Simulation summary

Cs2CuF6 [Fm-3m], -4.5% biaxial strain in the (001) plane / PBEsol (remark: doubtful) / minimum distance from F to its nearest neighbors: 1.803 Å / distance from F to its farthest first-shell neighbor: 1.916 Å / ε_⊥ (normal to the (001) plane): 6.672 %